Calculated properties

At the HSE03 level, CuCo5 (space group Cmmm) (+1.5% biaxial strain in the (100) plane) (remark: doubtful: the cells may be in different spin or electronic states, so their differences needn't come from the stated change) shows a mean density of states in a window of roughly ±0.2 eV centred on EF of 0.417 states/eV per atom, a spin polarisation of the electronic states near the Fermi level of -51.44 % and a highest spin magnetic moment among all atomic sites of 2.094 μB.
At the r²SCAN level, Co3Cu3Sn2 (space group Pm) (remark: doubtful: the cell isn't fully relaxed) shows a mean density of states in a window of roughly ±0.2 eV centred on EF of 0.564 states/eV per atom, a spin polarisation of the electronic states near the Fermi level of -38.71 % and a highest spin magnetic moment among all atomic sites of 1.470 μB.
At the BLYP level, YGe2 (space group I41/amd) (-2% biaxial strain in the (001) plane) shows a mean density of states in a window of roughly ±0.2 eV centred on EF of 0.361 states/eV per atom.
According to OFR2, NiAg2CuIn2 (space group P3m1) (-1.5% biaxial strain in the (0001) plane) has a mean density of states in a window of roughly ±0.2 eV centred on EF of 0.309 states/eV per atom.